Simulation summary

formula, space group, system, functional, remark, "binding energy of interstitial O to the vacancy (positive if they attract, without zero-point energy) [eV]", "binding energy of interstitial O to the vacancy (positive if they attract, with zero-point energy from r2SCAN) [eV]"
ZrSi2, "Cmcm, No. 63", "O bound to the Zr vacancy, O coordinated by 2 Si", PBEsol on rescaled r²SCAN geometries, not checked against measurements, 0.84, 0.85
AlTi2N, "P6_3/mmc, No. 194", "O bound to the N vacancy, O coordinated by 6 Ti", RPBE on rescaled r²SCAN geometries, not checked against measurements, 2.24, 2.24
Ti3SiC2, "P6_3/mmc, No. 194", "O bound to the C vacancy, O coordinated by 6 Ti", PBEsol on rescaled r²SCAN geometries, "not checked against measurements; the lowest interstitial has a host atom off its site, which may take a high barrier to reach", 3.39, 3.37